First-principles data

## amorphous GaZnO_x (Ga/Zn = 5/1), O atom (bonded to 3 Ga; 3.03 Å from the defect) at an O vacancy (charge +2; the missing O was bonded to 3 Ga; nearest metals Ga at 2.0 Å, Ga at 2.1 Å, Ga at 2.7 Å, Ga at 2.9 Å and Ga at 3.3 Å)
r2SCAN results
remark: not checked against measurements; a learned potential made the glass; includes a lasting rearrangement of the glass; without the cell's charged background, about 0.2 eV higher per unit of positive charge; with the core hole its sign may differ
initial-state contribution to the O 1s binding energy shift from the average over O atoms in the defect-free film: -0.01 eV
initial-state contribution to the O 1s binding energy shift, referenced to the same atom with no defect present: -0.25 eV

## amorphous InGaO_x (In/Ga = 2/1), O atom (bonded to 2 In and 1 Ga; 2.71 Å from the defect) at an O vacancy holding one H (charge -1; as H on metal; the missing O was bonded to 4 In; nearest metals In at 2.1 Å, In at 2.2 Å, In at 2.3 Å, In at 2.4 Å and Ga at 2.7 Å)
r2SCAN results
remark: not checked against measurements; a learned potential made the glass; it may ionize in a larger cell; metals trap two of the electrons, and in HSE06 such forms are almost never as stable as charge +1; without the cell's charged background, about 0.2 eV higher per unit of positive charge; with the core hole its sign may differ
initial-state contribution to the O 1s binding energy shift from the average over O atoms in the defect-free film: -0.21 eV
initial-state contribution to the O 1s binding energy shift, referenced to the same atom with no defect present: 0.10 eV